Calculated properties

formula  space group  system  functional  result
Zn2PN3  Cmc21  Sn substituting for Zn, 1 in 12  r²SCAN  substitution energy 3.99 eV
Mg6Ir2Ag  P-3m1  (10-10) surface, 7.9 Å film  HSE12s  calculated band gap 0.00 eV